First-principles data

## amorphous MgSiO3, one N2 molecule
rev-vdW-DF2 on r2SCAN+rVV10 geometries results
remark: not checked against measurements; a learned potential made the glass; in some cells a lower path may be missing, or the top is approximate, as no saddle converged, or counted from a lower form of the glass, or one of the path's saddles is unconfirmed, so the barrier may be too low
overall permeation barrier along the optimal minimum-energy path (MEP) through the glass, referenced to the isolated gas species (5-cell median): 3.13 eV
median diffusion barrier over 5 cells (highest point on the lowest-barrier path through the glass, relative to the lowest-energy site): 3.17 eV

## amorphous HfAl2O5, one Ne atom
rev-vdW-DF2 on r2SCAN+rVV10 geometries results
remark: not checked against measurements; a learned potential made the glass; in some cells the top is approximate, as no saddle converged, or what the saddle joins is unconfirmed, or the barrier is only a lower bound for its path
overall permeation barrier along the optimal minimum-energy path (MEP) through the glass, referenced to the isolated gas species (5-cell median): 2.95 eV
median diffusion barrier over 5 cells (highest point on the lowest-barrier path through the glass, relative to the lowest-energy site): 2.24 eV

## amorphous phase of GeSe, one H2 molecule, at one cell's bottleneck, in a ring of 9 Ge and 4 Se atoms, centred 1.87 Å from the nearest atom of the undisturbed glass, closest contact H to Se 2.27 Å
PBE0-D3(BJ) on r2SCAN+rVV10 geometries results
remark: not checked against measurements; a learned potential made the glass
permeation activation energy EP (maximum along the most favorable pathway through the glass, measured from the free gas): 0.65 eV
diffusion barrier (highest point on the lowest-barrier path through the glass, relative to the lowest-energy site): 0.68 eV

## amorphous phase of Y2O3, one He atom, at one cell's bottleneck, in a ring of 3 Y and 3 O atoms, centred 1.92 Å from the nearest atom of the undisturbed glass, closest contact He to O 2.08 Å
r2SCAN+rVV10 results
remark: not checked against measurements; a learned potential made the glass; bonds of the glass change
permeation activation energy EP (maximum along the most favorable pathway through the glass, measured from the free gas): 1.39 eV
diffusion barrier (highest point on the lowest-barrier path through the glass, relative to the lowest-energy site): 0.99 eV
ZPVE contribution to the permeation energy barrier: 0.08 eV

## amorphous TiSi2O6, one HCl molecule, at one cell's bottleneck, in a ring of 1 Ti, 7 Si and 8 O atoms, centred 1.76 Å from the nearest atom of the undisturbed glass, closest contact H to O 1.69 Å
PBE0-D3(BJ) on r2SCAN+rVV10 geometries results
remark: not checked against measurements; a learned potential made the glass; bonds of the glass change; for the intact gas, which may also react with the glass; counted from a lower form of the glass
permeation activation energy EP (maximum along the most favorable pathway through the glass, measured from the free gas): 2.29 eV
diffusion barrier (highest point on the lowest-barrier path through the glass, relative to the lowest-energy site): 2.50 eV

## amorphous phase of As2Se3, one CO molecule, closest guest–host pair C···Se at 3.07 Å, in one cell's bottleneck centred 2.17 Å from the nearest atom of the glass without the guest
rev-vdW-DF2 on r2SCAN+rVV10 geometries results
remark: not checked against measurements; a learned potential made the glass
permeation activation energy EP (maximum along the most favorable pathway through the glass, measured from the free gas): 0.42 eV
diffusion barrier (highest point on the lowest-barrier path through the glass, relative to the lowest-energy site): 0.64 eV

## amorphous phase of InGaZnO4, one N2 molecule
PBE0-D3(BJ) on r2SCAN+rVV10 geometries results
remark: not checked against measurements; a learned potential made the glass; in some cells the gas reacts beyond the saddle, or the gas is partly an ion, which semilocal DFT favours, or a lower path may be missing, or what the saddle joins is unconfirmed, or the barrier is only a lower bound for its path, or one of the path's saddles is unconfirmed, so the barrier may be too low
overall permeation barrier along the optimal minimum-energy path (MEP) through the glass, referenced to the isolated gas species (5-cell median): 4.12 eV
median diffusion barrier over 5 cells (highest point on the lowest-barrier path through the glass, relative to the lowest-energy site): 2.86 eV

## amorphous phase of In2O3, one He atom, at one cell's bottleneck, in a ring of 3 In and 3 O atoms, centred 1.84 Å from the nearest atom of the undisturbed glass, closest contact He to O 1.99 Å
rev-vdW-DF2 on r2SCAN+rVV10 geometries results
remark: not checked against measurements; a learned potential made the glass; bonds of the glass change
permeation activation energy EP (maximum along the most favorable pathway through the glass, measured from the free gas): 1.91 eV
diffusion barrier (highest point on the lowest-barrier path through the glass, relative to the lowest-energy site): 1.37 eV

## non-crystalline SiOₓ of composition x = 1.5 (Si44O66 cell), one Ar atom, at one cell's bottleneck, in a ring of 6 Si and 6 O atoms, centred 1.95 Å from the nearest atom of the undisturbed glass, closest contact Ar to O 2.48 Å
r2SCAN on r2SCAN+rVV10 geometries results
remark: not checked against measurements; the glass is a bond-switching model
permeation activation energy EP (maximum along the most favorable pathway through the glass, measured from the free gas): 2.36 eV
diffusion barrier (highest point on the lowest-barrier path through the glass, relative to the lowest-energy site): 2.46 eV

## amorphous phase of LaAlO3, one He atom, at one cell's bottleneck, in a ring of 2 Al, 2 La and 4 O atoms, centred 1.2 Å from the nearest atom of the undisturbed glass, closest contact He to O 2.18 Å
PBE0-D3(BJ) on r2SCAN+rVV10 geometries results
remark: not checked against measurements; a learned potential made the glass; bonds of the glass change
permeation activation energy EP (maximum along the most favorable pathway through the glass, measured from the free gas): 1.18 eV
diffusion barrier (highest point on the lowest-barrier path through the glass, relative to the lowest-energy site): 0.98 eV

## amorphous phase of WO3, one H2 molecule, closest guest–host pair H···O at 3.09 Å, in one cell's bottleneck centred 3.45 Å from the nearest atom of the glass without the guest
rev-vdW-DF2 on r2SCAN+rVV10 geometries results
remark: not checked against measurements; a learned potential made the glass; its cells are open ones, with large voids; the top is approximate, as no saddle converged
permeation activation energy EP (maximum along the most favorable pathway through the glass, measured from the free gas): -0.05 eV
diffusion barrier (highest point on the lowest-barrier path through the glass, relative to the lowest-energy site): 0.09 eV

## amorphous phase of Zr2Al2O7, one N2 molecule, at one cell's bottleneck, in a ring of 3 Al, 2 Zr and 5 O atoms, centred 1.27 Å from the nearest atom of the undisturbed glass, closest contact N to O 2.07 Å
r2SCAN+rVV10 results
remark: not checked against measurements; a learned potential made the glass; bonds of the glass change; for the intact gas, which may also react with the glass; the gas is partly an ion, which semilocal DFT favours; one of the path's saddles is unconfirmed, so the barrier may be too low; a lower path may be missing
permeation activation energy EP (maximum along the most favorable pathway through the glass, measured from the free gas): 4.98 eV
diffusion barrier (highest point on the lowest-barrier path through the glass, relative to the lowest-energy site): 2.41 eV
ZPVE contribution to the permeation energy barrier: 0.07 eV

## amorphous SiOₓ with x = 1.75 (modelled as Si40O70), one He atom, at one cell's bottleneck, in a ring of 10 Si and 9 O atoms, centred 2.19 Å from the nearest atom of the undisturbed glass, closest contact He to O 2.36 Å
r2SCAN+rVV10 results
remark: not checked against measurements; the glass is a bond-switching model
permeation activation energy EP (maximum along the most favorable pathway through the glass, measured from the free gas): 0.25 eV
diffusion barrier (highest point on the lowest-barrier path through the glass, relative to the lowest-energy site): 0.30 eV
ZPVE contribution to the permeation energy barrier: 0.04 eV

## amorphous phase of Al2SiO5, one Ne atom, at one cell's bottleneck, in a ring of 4 Al, 2 Si and 6 O atoms, centred 1.86 Å from the nearest atom of the undisturbed glass, closest contact Ne to O 2.25 Å
rev-vdW-DF2 on r2SCAN+rVV10 geometries results
remark: not checked against measurements; a learned potential made the glass
permeation activation energy EP (maximum along the most favorable pathway through the glass, measured from the free gas): 1.82 eV
diffusion barrier (highest point on the lowest-barrier path through the glass, relative to the lowest-energy site): 1.81 eV

## amorphous Nb2O5, one H2O molecule, at one cell's bottleneck, centred 2.38 Å from the nearest atom of the undisturbed glass, closest contact H to O 1.65 Å
r2SCAN+rVV10 results
remark: not checked against measurements; a learned potential made the glass; bonds of the glass change; for the intact gas, which may also react with the glass; a lower path may be missing
permeation activation energy EP (maximum along the most favorable pathway through the glass, measured from the free gas): -0.41 eV
diffusion barrier (highest point on the lowest-barrier path through the glass, relative to the lowest-energy site): 1.10 eV
ZPVE contribution to the permeation energy barrier: 0.10 eV

## amorphous La2Si2O7, one triplet O2 molecule, at one cell's bottleneck, in a ring of 3 La, 2 Si and 5 O atoms, centred 1.63 Å from the nearest atom of the undisturbed glass, closest contact O to O 2.34 Å
PBE0-D3(BJ) on r2SCAN+rVV10 geometries results
remark: not checked against measurements; a learned potential made the glass; bonds of the glass change; the search can miss sites where the gas takes an electron or reacts; one of the path's saddles is unconfirmed, so the barrier may be too low; a lower path may be missing
permeation activation energy EP (maximum along the most favorable pathway through the glass, measured from the free gas): 2.36 eV
diffusion barrier (highest point on the lowest-barrier path through the glass, relative to the lowest-energy site): 1.80 eV